DFT results

When cubic LiAlSi (110) deposited on cubic ZnSe (110) is calculated with r2SCAN+rVV10 with HSE06 band edges, the valence offset (film less substrate) is 1.86 eV and the conduction offset (film less substrate) is -0.0172 eV.

We ran r2SCAN+rVV10 on tetragonal BAsO4 (100) grown on cubic GaAs (110) and found that its work of separation is 0.416 J/m², its shortest distance across is 1.80 Å and its interface dipole is 1.94 eV.

When Sn(100) on SrHfO3(001) (orthorhombic perovskite structure) is calculated with r2SCAN+rVV10 (remark: this method failed a lab check: a work of adhesion's change between two substrates), the work of separation is 0.860 J/m², the work of adhesion (at most twice the metal's surface energy) is 0.862 J/m² and the contact angle is 63.2 degrees.

We ran r2SCAN+rVV10 with HSE06 band edges on P-3m1 BaMg2Sb2(0001) on R-3c Al2O3(0001) and found that its valence offset (film less substrate) is 4.31 eV and its conduction offset (film less substrate) is -2.72 eV.

When a hexagonal SrAg5 (10-10) contact on orthorhombic Sr3P4 (100), lattice match 3 is calculated with r2SCAN+rVV10 with HSE06 band edges (remark: this method failed a lab check: a barrier's change between two metals on one substrate), the electron barrier is 0.133 eV and the hole barrier is 1.37 eV.

When W (110) in contact with LiTaO3 (11−20) is calculated with r2SCAN+rVV10 with HSE06 band edges, the electron barrier is 1.27 eV.

We ran r2SCAN+rVV10 with HSE06 band edges on rhombohedral Ba2NF (0001) deposited on rhombohedral NiCl2 (0001) and found that its valence offset (film less substrate) is 2.45 eV and its conduction offset (film less substrate) is 0.0563 eV.

We ran r2SCAN+rVV10 on R-3m LiCoO2(10-14) on Fd-3m ZnGa2O4(100), fit 2 and found that its work of separation is 1.75 J/m², its shortest distance across is 1.90 Å and its interface dipole is -0.511 eV.

We ran DFT-r2SCAN on a Hf3Bi gate on a-ZrO2 (remark: a learned potential made the glass) and found that its work function of the parted electrode is 3.54 eV and its unrelaxed work of separation is 2.57 J/m².

We ran DFT-r2SCAN on the C49-TiSi2/GaP (001) interface and found that its interface energy is 0.274 J/m².

We ran r2SCAN+rVV10 on tetragonal MnGa (001) grown on tetragonal In (101) and found that its work of separation is 2.28 J/m² and its shortest distance across is 2.74 Å.

We ran r2SCAN+rVV10 on trigonal Ge2Sb2Te5 (0001) grown on cubic HfO2 (111) and found that its work of separation is 0.316 J/m², its shortest distance across is 3.29 Å and its interface dipole is -0.0356 eV.

When a cubic Na (100) contact on cubic YPtSb (100) is calculated with r2SCAN+rVV10 with HSE06 band edges (remark: this method failed a lab check: a barrier's change between two metals on one substrate), the electron barrier is 0.660 eV and the hole barrier is -0.0173 eV.

When Pnma GeSe(100) on C2/c CaAl4O7(100) is calculated with r2SCAN+rVV10 with HSE06 band edges, the valence offset (film less substrate) is 3.68 eV and the conduction offset (film less substrate) is -0.869 eV.

We ran r2SCAN+rVV10 with HSE06 band edges on tetragonal CaHI (001) deposited on rhombohedral CaSnO3 (10-14), lattice match 2 and found that its valence offset (film less substrate) is 1.03 eV and its conduction offset (film less substrate) is 0.139 eV.

When chalcopyrite CdSiAs2 [I-42d] is calculated with DFT-r2SCAN, the shear modulus is 35 GPa and the Young's modulus is 89 GPa.

When orthorhombic YF3 (101) grown on tetragonal TeO2 (110) is calculated with r2SCAN+rVV10, the work of separation is 0.503 J/m², the shortest distance across is 2.27 Å and the interface dipole is 0.642 eV.

We ran r2SCAN+rVV10 on cubic CoGa (110) grown on monoclinic NdS2 (010) (remark: this method failed a lab check: work of separation) and found that its work of separation is 1.36 J/m².

We ran r2SCAN+rVV10 on hexagonal AlTi4N3 (0001) grown on tetragonal MoSi2 (110) and found that its work of separation is 4.98 J/m², its shortest distance across is 2.47 Å and its contact potential is 0.728 eV.

When Fe3Co2In3 [R3m] is calculated with DFT-r2SCAN, the largest atomic moment is 3.03 μB, the magnetisation is 1.04 T, the size of the spin polarisation at Fermi level is 48 % and the lead of parallel spins over the best other order is 9 meV per magnetic atom.

We ran r2SCAN+rVV10 on Im-3m Na(100) on P4/mmm MnIr(110) and found that its work of separation is 1.50 J/m², its shortest distance across is 2.89 Å and its contact potential is -2.23 eV.

When P21/m MoTe2(001) on Fm-3m PbSe(100) is calculated with r2SCAN+rVV10, the shortest distance across is 3.59 Å and the interface dipole is 0.202 eV.

We ran r2SCAN+rVV10 on cubic PrH2 (110) grown on cubic TiC (100) and found that its work of separation is 1.32 J/m², its shortest distance across is 2.65 Å and its contact potential is -2.77 eV.

When hexagonal Si3N4 (10-10) deposited on tetragonal Ba2SnO4 (001) is calculated with r2SCAN+rVV10 with HSE06 band edges, the valence offset (film less substrate) is 0.633 eV and the conduction offset (film less substrate) is 2.00 eV.

We ran r2SCAN+rVV10 on hexagonal Ti5Si3 (0001) grown on cubic HfO2 (111) and found that its shortest distance across is 1.96 Å and its interface dipole is -0.772 eV.

We ran HSE06 with spin–orbit coupling on Al0.8125Ga0.1875Sb/GaSb on GaSb(001) and found that its electron barrier from the first layer into the second is -0.421 eV, its hole barrier from the first layer into the second is -0.361 eV, its theoretical first layer's gap is 1.37 eV and its theoretical second layer's gap is 0.589 eV.

We ran r2SCAN+rVV10 on hexagonal MoSe2 (0001) grown on rhombohedral TlBiS2 (01-12) and found that its work of separation is 0.238 J/m², its shortest distance across is 3.26 Å and its interface dipole is 0.0300 eV.

When hexagonal CdS (10-10) deposited on hexagonal Sc2O2S (0001) is calculated with r2SCAN+rVV10 with HSE06 band edges, the valence offset (film less substrate) is -0.117 eV and the conduction offset (film less substrate) is -1.17 eV.

We ran r2SCAN+rVV10 with HSE06 band edges on hexagonal Sc2O2S (0001) deposited on orthorhombic ScAlN2 (100) [wurtzite (11-20)] and found that its valence offset (film less substrate) is 0.277 eV and its conduction offset (film less substrate) is -0.689 eV.

We ran r2SCAN+rVV10 with HSE06 band edges on orthorhombic AgCuS (100) deposited on orthorhombic La3TaO7 (110) and found that its valence offset (film less substrate) is 2.00 eV and its conduction offset (film less substrate) is -1.80 eV.

When cubic ZnS (110) deposited on tetragonal BaAu2O4 (112) is calculated with r2SCAN+rVV10 with HSE06 band edges, the valence offset (film less substrate) is 0.498 eV and the conduction offset (film less substrate) is 0.897 eV.

We ran r2SCAN+rVV10 on tetragonal AlGaAs2 (100) [zincblende (110)] grown on tetragonal Ga2Te5 (121) and found that its work of separation is 0.578 J/m², its shortest distance across is 2.38 Å and its interface dipole is -0.349 eV.